Calculated properties

r2SCAN+rVV10 gives Na2SnSe3 [#14] a splitting of the top two valence bands of 0.01 eV.
r2SCAN+rVV10 predicts that LiBa2GeH [#11] has a splitting of the top two valence bands of 0.07 eV.
r2SCAN+rVV10 predicts that RaHoAgS3 [#12] has a splitting of the top two valence bands of 0.44 eV.
r2SCAN+rVV10 predicts that CaZn2Sb2 [P-3m1] has a splitting of the top two valence bands of 0.00 eV.